r2SCAN ΔSCF on r2SCAN+rVV10 geometries run on gaseous tetrakis(dimethylamido)tin (Sn(NMe2)4), Sn atom (bonded to 4 N), isolated molecule (remark: its calibration, in a metal, may not carry over) finished: vacuum-referenced Sn 3d5/2 core-level binding energy calibrated against one experimental peak = 491.48 eV
PBEsol ΔSCF on r2SCAN+rVV10 geometries run on α-cristobalite SiO₂(101) slab with single (Q3) silanols at a coverage of 4.9 nm⁻², Sn atom (bonded to 4 F, and to 2 O of the surface) of intact adsorbed SnF4, θ = 0.61 nm⁻² (remark: its lab check passed, but had no case like this; its calibration, in a metal, may not carry over) finished: binding energy Eb of the tin 3d5/2 level with respect to the vacuum level of the surface without adsorbates (calibrated to one measured line) = 493.64 eV
PBEsol ΔSCF on r2SCAN+rVV10 geometries run on Si(100)-(2×1) with two H atoms per dimer, one at each end, Sn atom (in Cl3Sn; bonded to 3 Cl, and to Si of the surface) of reacted SnCl4 (split into Cl3Sn (on Si) and Cl (on Si)), θ = 0.85 nm⁻² (remark: its lab check passed, but had no case like this; its calibration, in a metal, may not carry over; other products may be lower) finished: binding energy Eb of the tin 3d5/2 level with respect to the vacuum level of the surface without adsorbates (calibrated to one measured line) = 491.33 eV
HSE06 ΔSCF on r2SCAN+rVV10 geometries run on clean rutile SnO₂(110) surface, surface Sn atom (bonded to 6 O; 1.2 Å below the surface's top heavy atom; one of 6 alike) (remark: its lab check passed, but had no case like this; its calibration, in a metal, may not carry over) finished: vacuum-referenced Sn 3d5/2 core-level binding energy calibrated against one experimental peak = 492.57 eV
RPBE ΔSCF on r2SCAN+rVV10 geometries run on Ir(111), with a quarter layer of O in fcc hollows (2×2), Sn atom (bonded to 4 N, and to O and Ir of the surface) of intact adsorbed Sn(NMe2)4, coverage 0.98 per nm² (remark: its lab check passed, but had no case like this; partly dissociated, with a bond stretched by over 18%; its calibration, in a metal, may not carry over) finished: Sn 3d5/2 binding energy (referenced to the Fermi level, calibrated to one measured line) = 485.29 eV
PBEsol ΔSCF on r2SCAN+rVV10 geometries run on bare Cu(111), Sn atom (bonded to 3 Cu of the surface) of reacted SnI4 (split into I2Sn (on Cu) and 2 × I (on Cu)), coverage 1.14 per nm² (remark: its lab check passed, but had no case like this; its calibration, in a metal, may not carry over; other products may be lower) finished: Sn 3d5/2 binding energy (referenced to the Fermi level, calibrated to one measured line) = 485.57 eV
r2SCAN ΔSCF on r2SCAN+rVV10 geometries run on bare RuAl(110), Sn atom (in C6H18N3Sn; bonded to 3 N, and to Ru of the surface) of reacted Sn(NMe2)4 (split into C6H18N3Sn (on Al and Ru) and C2H6N (on Al and Ru)), coverage 1.00 per nm² (remark: its lab check passed, but had no case like this; its calibration, in a metal, may not carry over; other products may be lower) finished: Sn 3d5/2 binding energy (referenced to the Fermi level, calibrated to one measured line) = 485.31 eV
RPBE ΔSCF on r2SCAN+rVV10 geometries run on bare TiN(100) surface, Sn atom (in C6H18N3Sn; bonded to 3 N, and to Ti of the surface) of reacted Sn(NMe2)4 (split into C6H18N3Sn (on Ti) and C2H6N (on Ti)), θ = 0.86 nm⁻² (remark: its lab check passed, but had no case like this; its calibration, in a metal, may not carry over; other products may be lower) finished: Sn 3d5/2 binding energy (referenced to the Fermi level, calibrated to one measured line) = 486.14 eV
PBEsol ΔSCF on r2SCAN+rVV10 geometries run on amorphous HfO₂ bearing 6.7 OH groups per square nanometer, Sn atom (bonded to 4 N, and to O of the surface) of intact adsorbed Sn(NMe2)4, θ = 0.84 nm⁻² (remark: its lab check passed, but had no case like this; one small patch, and a learned potential made the glass; its calibration, in a metal, may not carry over; at best metastable, as a reacted form is lower; a bond of the surface opens) finished: binding energy Eb of the tin 3d5/2 level with respect to the vacuum level of the surface without adsorbates (calibrated to one measured line) = 490.84 eV
RPBE ΔSCF on r2SCAN+rVV10 geometries run on pristine Rh(111), Sn atom (in C6H18N3Sn; bonded to 3 N, and to Rh of the surface) of reacted Sn(NMe2)4 (split into C6H18N3Sn (on Rh) and C2H6N (on Rh)), θ = 1.01 nm⁻² (remark: its lab check passed, but had no case like this; its calibration, in a metal, may not carry over; other products may be lower) finished: Sn 3d5/2 binding energy (referenced to the Fermi level, calibrated to one measured line) = 485.56 eV
r2SCAN ΔSCF on r2SCAN+rVV10 geometries run on gaseous tetramethyltin (SnMe4), Sn atom (bonded to 4 C), isolated gas-phase molecule (remark: its calibration, in a metal, may not carry over) finished: vacuum-referenced Sn 3d5/2 core-level binding energy calibrated against one experimental peak = 491.28 eV
r2SCAN ΔSCF on r2SCAN+rVV10 geometries run on bare CoSi₂(111) slab whose topmost trilayer is Si–Co–Si, Sn atom (bonded to 4 N, and to Co and Si of the surface) of intact adsorbed Sn(NMe2)4, θ = 0.91 nm⁻² (remark: its lab check passed, but had no case like this; partly dissociated, with a bond stretched by over 18%; its calibration, in a metal, may not carry over; at best metastable, as a reacted form is lower) finished: Sn 3d5/2 binding energy (referenced to the Fermi level, calibrated to one measured line) = 486.16 eV
RPBE ΔSCF on r2SCAN+rVV10 geometries run on bare NiAl(110) surface, Sn atom (in ClSn; bonded to Cl, and to Ni of the surface) of reacted SnCl4 (split into Cl3Sn (on Al and Ni) and Cl (on Al and Ni)), θ = 1.08 nm⁻² (remark: its lab check passed, but had no case like this; its calibration, in a metal, may not carry over; other products may be lower) finished: Sn 3d5/2 binding energy (referenced to the Fermi level, calibrated to one measured line) = 485.60 eV
r2SCAN ΔSCF on r2SCAN+rVV10 geometries run on β-Si3N4(0001) with 6.0 NH2 and 6.0 NH per nm², Sn atom (bonded to 4 Cl, and to N of the surface) of intact adsorbed SnCl4, coverage 0.67 per nm² (remark: its lab check passed, but had no case like this; its calibration, in a metal, may not carry over; less sure, as electrons probably drifted into a level that the hole pulls down) finished: binding energy Eb of the tin 3d5/2 level with respect to the vacuum level of the surface without adsorbates (calibrated to one measured line) = 491.82 eV
RPBE ΔSCF on r2SCAN+rVV10 geometries run on gaseous tetrakis(tert-butoxo)tin (Sn(OtBu)4), Sn atom (bonded to 4 O), isolated gas-phase molecule (remark: its calibration, in a metal, may not carry over) finished: vacuum-referenced Sn 3d5/2 core-level binding energy calibrated against one experimental peak = 491.95 eV